First-principles data

Compound & Space group & Theory & Density of states within about 0.4 eV of the Fermi energy [states/eV per atom] \\
\hline
monoclinic Ta5NbN3 & Cm & DFT (PBEsol) & 0.372 \\
monoclinic InGa3N3As & Cm & DFT (PBEsol) & 0.145 \\